Computed values

| compound | theory | net change in energy since the start [eV] |
|---|---|---|
| Si: the Si(001) surface with 2 N and 2 H added, structure 18f26c | PBEsol | -2.46 |